DFT results

Calculations on RbNaAg2Cl4 [I222] with r²SCAN+rVV10 yield a hole effective mass along [010] of 0.60 m_0, an effective hole mass parallel to a of 0.70 m_0 and a hole eff. mass (c direction) of 1.7 m_0.

Calculations on CaH4I2O10·4H2O [C2/c] with r²SCAN+rVV10 yield a hole mass 9° off the bc-plane normal of 7.9 m_0, a hole effective mass along [010] of 18 m_0 and an effective hole mass along a direction tilted 9° from the c axis of 22 m_0.

Calculations on Rb2Ni2PtSe4 [Fmmm] with r²SCAN+rVV10 yield a hole effective mass along [010] of 1.1 m_0, an effective hole mass parallel to a of 1.2 m_0 and a hole eff. mass (c direction) of 26 m_0.

With r²SCAN+U+rVV10, we obtain for MnMgK2Cl6 [R-3m] an effective hole mass parallel to the ab plane of 2.1 m_0.